First-principles data

1. wurtzite GaN (P63mc), Fe on Ga's site next to Zn on Ga's site, charge 0, spin 2, about C1 symmetry, nucleus: Ga with 4 N at 1.94 to 1.96 Å, 3.2 Å from the atom with the most spin: PBEsol on HSE06 geometries ⁶⁹Ga quadrupole coupling constant 8.09 MHz, integrated spin magnetization in the atom's Voronoi volume 0.019 electrons
2. gaseous Sn(NH2)3, name: triamidotin: binary-encounter-Bethe (BEB) theory on Hartree-Fock orbitals with an ωB97M-V threshold (remark: this method missed its lab check) maximum total electron-impact ionization cross section 11.6 Å²
3. an antiparallel bilayer of GaSe-type AlSe on HfSe2 in AbC BaaB stacking, sites lettered from the bottom, anions in capitals, strained to a common lattice: HSE06 on r2SCAN+rVV10 geometries (remark: not checked against measurements) calculated bandgap 1.26 eV
4. near-interface Ge vacancy, SiO$_{2}$ on relaxed (001) Si$_{0.25}$Ge$_{0.75}$, 2.1 Å into the Si0.25Ge0.75 from interface 2, at a site bonded to 2 Ge + 2 Si: HSE06 hybrid DFT (remark: one site in one model; the carrier is trapped on other atoms nearby) net spin moment, q = -1 1 μ_B, d$_{min}$(Si-Ge) across the vacancy, q = -1 2.49 Å, largest atomic Hirshfeld spin population, on Ge, charge state -1 0.39 μ_B